{"compound": "OH adsorbed on Si-terminated CoSi2(111) precovered with 9.9 N per nm²", "system": "1.12 nm² cell", "method": "rev-vdW-DF2", "remark": "the surface itself rearranges; the layer rearranges into a higher form than its reference, and a lower one may exist; may include a further rebuilding of the surface", "minimum bond length from adsorbed-species oxygen to surface silicon [Å]": 1.62, "O–H bond length in the adsorbate [Å]": 0.98}